Simulation summary

Hg$_{7}$STe$_{6}$ [R-3m]; DFT (PBEsol) (remark: without LO-TO splitting); highest zone-center phonon 153 cm-1
InGa2AlO6 [R-3]; DFT (PBEsol) (remark: without LO-TO splitting); highest zone-center phonon 676 cm-1